[SevenNet-l3i5 (machine-learned potential)] trigonal ScYCs2O4 in P-3m1: formation energy = -2.55 eV/atom
[DFT-PBEsol] AgGaS2 in R-3m: hole mass (harmonic mean over directions) = 0.557 m_e
[DFT-PBEsol] orthorhombic Au2Zr in Cmmm: formation energy = -0.59 eV/atom
[DFT-PBEsol] hexagonal Al3AgNiPtZr3 in P-62c: formation energy = -0.67 eV/atom
[HSE06+BSE] NaTaF6 in Fm-3m, +1% biaxial strain in the (111) plane: binding energy of the lowest direct exciton = 4.628 eV, energy of the lowest bright exciton = 5.279 eV, refractive index at 589 nm with excitons = 1.445
[DFT-PBEsol] orthorhombic AlAu3Pd3Ni in C222 (remark: doubtful): density of states within about 0.4 eV of the Fermi level = 0.522 states/eV per atom
[DFT-r2SCAN] Ba2WAuO6 in C2/m: density of states within about 0.2 eV of the Fermi level = 0.231 states/eV per atom
[PBEsol+DMFT] MnFe5Ni2 in I4/mmm: largest lasting moment of a d shell in the paramagnet = 2.843 μB, largest instantaneous moment of a d shell = 3.229 μB
[DFT-PBEsol] tetragonal Na2BeF4 in I-42m (remark: without LO-TO splitting): highest zone-center phonon = 793 cm-1
[rSCAN] trigonal PtFeBaO6 in P-31c, ↑↓↑↓ spin stacking of (0001) planes (remark: doubtful): magnetic moment = 0.00 μB/atom
[DFT-r2SCAN] tetragonal AgZrHf in I4mm: density of states within about 0.2 eV of the Fermi level = 0.428 states/eV per atom, mean Fermi velocity = 4.611 10⁵ m/s, shear modulus (Hill average) = 49.72 GPa, Young's modulus (Hill average) = 130.3 GPa, energy relative to the P4/nmm structure = -2.66 meV/atom, Poisson's ratio (Hill average) = 0.310
[DFT-PBEsol] hexagonal Zn3Nb4 in P6/mmm (remark: without LO-TO splitting): highest zone-center phonon = 299 cm-1